Computed values

Pd3PtNi4Ge2Ti2 (I4mm, tetragonal)
functional: LDA
remark: doubtful: it includes the strain energy of another functional's geometry
energy of formation: -0.40 eV/atom